Simulation summary

thermal ALD of Mo on Mo(110) from MoH2(EtCp)2, then H2O, doses: 10 Pa for 2 s then 100 Pa for 10 s, with 5 s purges by a mean-field microkinetic model on optB88-vdW//rev-vdW-DF2 (worse than guessing on published processes) (remark: this model missed its lab check; the precursor already loosens a ligand as it lands; the model has no sink for the precursor's carbon, so any that stays limits growth; saturation is unsure, as dense layers rebuild the surface; no growth of Mo, with solid C favoured; that may be false, as this functional puts deposition too far uphill) => net GPC (Mo, 300 °C) 0.00 atoms/nm²
bare Ru(0001), dicarbonyl(cyclopentadienyl)(ethyl)ruthenium adsorbed on a full inhibitor layer of (dimethylamino)trimethylsilane (bound by SiMe3(NMe2) → SiC5H14N* + ½ H2; 1.9 per nm²), less one molecule per cell,, 1.57 nm² cell by transition-state theory on optB88-vdW//r2SCAN+rVV10 (remark: not checked against measurements; with estimated vibrations) => activation energy for molecular desorption from the Arrhenius equation at 250 °C 2.84 eV, log10 of the first-order rate constant for molecular desorption in s⁻¹ at 150 °C -14.0, log10 of the first-order rate constant for molecular desorption in s⁻¹ at 250 °C -7.5, log10 of the first-order rate constant for molecular desorption in s⁻¹ at 350 °C -3.1
AlN:Yb (33.3 cat%), layered hexagonal structure with the layers fixed flat, zero stress, one Al32Yb16N48 special quasirandom structure (SQS) by LDA (remark: not checked against measurements) => lattice parameter a 3.471 angstrom, unit-cell edge c 4.417 angstrom
α-cristobalite SiO2(101) terminated by 4.9 non-geminal single silanol groups per nm², reaction O-SiCl3* + NH3 → O-SiCl2(NH2)* + HCl (co-reactant's ligand exchange; following O-H* + SiCl4 → O-SiCl3* + HCl; the grafted Si is bonded to one O of the surface), 1.63 nm² surface cell by transition-state theory on ωB97M-V//r2SCAN+rVV10 (remark: r2SCAN+rVV10 missed its lab check on barriers; the products lie above the transition state) => lg(k/s⁻¹), adsorbed state → TS, at 300 °C 8.5, lg(k/s⁻¹), adsorbed state → TS, at 400 °C 9.3
isolated system of one neutral cobalt atom and one neutral tungsten atom, most stable electronic state found, E = 0 for the dissociated atoms by scalar-relativistic MP2 (remark: not checked against measurements; lacks spin-orbit coupling, which matters here) => interatomic potential at 1 Å 125.5 eV, interatomic potential at 1.1 Å 71.35 eV, interatomic potential at 1.2 Å 38.91 eV
Rh(111)-mediated conversion of the SiOC(CH3)(CHC(CH3)(O)) adsorbate to acetylacetonate and Si adspecies, acac: acetylacetonate by harmonic transition-state theory on optB88-vdW//rev-vdW-DF2 (remark: the same calculation in rev-vdW-DF2 missed its lab check on barriers) => lg(k_fwd/s⁻¹) at 200 °C 5.8, lg(k_fwd/s⁻¹) at 300 °C 7.1, lg(k_fwd/s⁻¹) at 400 °C 8.1, log10 of the site-normalized backward rate constant in s⁻¹ at unit coverages, 300 °C 9.6
appearance of Br⁺ from gaseous MnBr2 under electron impact (co-products: MnBr + 2 e⁻) by PBE0-D3(BJ)//ωB97X-D3(BJ) (remark: not checked against measurements) => thermochemical onset at 0 K 15.65 eV
binding of Cl⁻ to [CrCl3(H2O)3] in water to give [CrCl4(H2O)2]⁻ and H2O by PBE0-D3(BJ)/SMD//B3LYP-D4 with 12 explicit outer waters (remark: the same calculation in ωB97M-V/SMD missed its lab check; the method's mean absolute error on like measurements is 2.2 log units) => log10 of the association constant at 25 °C -2.8
an isolated pair of neutral Mg and P atoms, lowest electronic state found, head-on collision, by centre-of-mass energy by scalar-relativistic CCSD(T) (remark: not checked against measurements; less sure, as one determinant describes the pair poorly) => apsis of the collision at 1 eV 1.927 angstrom
bond-breaking step that turns adsorbed CH3CH into adsorbed CH2CH plus hydrogen adatom on Co/Si-terminated CoSi2(110) by r2SCAN+rVV10//rev-vdW-DF2 (remark: not checked against measurements) => reaction energy E_rxn, non-interacting separate adsorbates 0.15 eV
InGaZnO4 in P2/m, Si on Ga's site next to a vacancy of O, Ga and Zn ordered in rows, charge +1, C1 but nearly Cs symmetry, local vibrational mode: the 3rd highest of 4 by RPBE at r2SCAN's lattice (remark: its lab check passed, but had no case like this) => harmonic frequency 862 cm⁻¹
BH2⁻ + NCO dissociation channel of gas-phase BH2(NCO)⁻ by ωB97M-V//ωB97X-D3(BJ) (remark: not checked against measurements; a ground state's spin is unsure) => ΔE_diss(0 K) 5.87 eV
the gas-phase dissociative ionization e⁻ + CoFCl2 → CoFCl⁺ + Cl + 2 e⁻ by B2GP-PLYP-D3(BJ)//ωB97X-D3(BJ) (remark: not checked against measurements) => thermochemical onset at 0 K 12.61 eV
zinc-blende InAs in F-43m, interstitial Ti, in the growth that favours it most, with chemical potentials relative to the elements of -1.46 eV for Ti by r2SCAN+rVV10 with HSE06 band edges (remark: a lower state may be missing; not checked against measurements) => formation energy E_f of the defect with charge +3 for a Fermi level at the top of the valence band 1.15 eV, formation energy E_f of the defect with charge +2 for a Fermi level at the top of the valence band 1.48 eV, defect formation energy E^f for a mid-gap Fermi level 1.79 eV
gas-phase reaction SiF2(CH3)2 → SiF2(CH2)(CH3) + H by rev-vdW-DF2//PBE0-D3(BJ) (remark: not checked against measurements) => reaction enthalpy at 298 K 428.1 kJ/mol
isolated system of one neutral osmium atom and one neutral bismuth atom, most stable electronic state found, E = 0 for the dissociated atoms by scalar-relativistic CCSD(T) (remark: not checked against measurements; lacks spin-orbit coupling, which matters here) => interatomic potential at 2.2 Å -1.209 eV, interatomic potential at 2.4 Å -1.931 eV